1. substitutional P on Si site 1 (6 Ti and 2 Si neighbors) in the film of the amorphous Ti0.50Si0.50/Si contact (sample 11): r2SCAN meta-GGA V_doped − V_undoped -1.96 Å^3, E_res after dopant removal 4e-05 eV, abs(ΔV) remaining after removal of the dopant 0.15 Å^3